{"formula": "alpha-Bi2SeO5", "case": "-0.8% axial strain in the [001] direction", "xc": "r2SCAN+D3(BJ)", "strain energy [meV atom⁻¹]": 0.287, "σ_uniaxial (tensile > 0) [GPa]": -0.728}
{"formula": "SnGe3Si6", "sg": "Imm2", "case": "+1.5% biaxial strain in the (100) plane", "xc": "GFN1-xTB (tight binding)", "strain energy [meV atom⁻¹]": 4.778, "average in-plane normal stress (+ tensile, − compressive) [GPa]": 2.136}
{"formula": "Si3Ge2Sn", "sg": "I-4m2", "case": "-3.6% uniaxial strain along [001]", "xc": "DFT (LDA)", "strain energy [meV atom⁻¹]": 8.291, "σ_uniaxial (tensile > 0) [GPa]": -3.018}
{"formula": "Ga2Se3", "sg": "I41md", "case": "+1.2% biaxial strain in the (001) plane", "xc": "PET-OMAD-S (machine-learned potential)", "strain energy [meV atom⁻¹]": 1.653, "average in-plane normal stress (+ tensile, − compressive) [GPa]": 0.785}
{"formula": "wurtzite indium(III) arsenide", "case": "-1% axial strain in the [11-20] direction", "xc": "PET-MAD-S 1.6 (machine-learned potential)", "strain energy [meV atom⁻¹]": 0.646, "σ_uniaxial (tensile > 0) [GPa]": -0.719}
{"formula": "ordered Sr0.25Ca0.75S", "sg": "P4/mmm", "case": "+1.5% axial strain in the [110] direction", "xc": "BEEF-vdW", "strain energy [meV atom⁻¹]": 1.638, "σ_uniaxial (tensile > 0) [GPa]": 1.454}
{"formula": "ordered Cd0.6Hg0.4S", "sg": "R3m", "case": "-2% axial strain in the [0001] direction", "xc": "DFT-PBEsol", "strain energy [meV atom⁻¹]": 2.063, "σ_uniaxial (tensile > 0) [GPa]": -1.317}
{"formula": "Ag2ZnSnTe4", "sg": "I-4", "case": "+0.75% biaxial strain in the (001) plane", "xc": "SOGGA", "strain energy [meV atom⁻¹]": 0.475, "average in-plane normal stress (+ tensile, − compressive) [GPa]": 0.342}
{"formula": "ReNb2ZrS8", "sg": "P3m1", "case": "-0.8% (0001) biaxial strain", "xc": "HSE06+D3(BJ)", "remark": "doubtful", "strain energy [meV atom⁻¹]": 1.905, "average in-plane normal stress (+ tensile, − compressive) [GPa]": -2.097}
{"formula": "TiHgCu2SSe3", "sg": "Cm", "case": "shear strain of +3% between the [001] and [010] directions", "xc": "r2SCAN+SOC", "strain energy [meV atom⁻¹]": 1.072, "stress in shear [GPa]": 0.510}
{"formula": "MgRb2CsBr5", "sg": "Immm", "case": "-0.75% (100) biaxial strain", "xc": "DFT-PBEsol", "strain energy [meV atom⁻¹]": 0.488, "average in-plane normal stress (+ tensile, − compressive) [GPa]": -0.295}
{"formula": "β-tungsten", "case": "+1.5% (001) biaxial strain", "xc": "PET-OMat-S (machine-learned potential)", "strain energy [meV atom⁻¹]": 14.07, "average in-plane normal stress (+ tensile, − compressive) [GPa]": 8.935}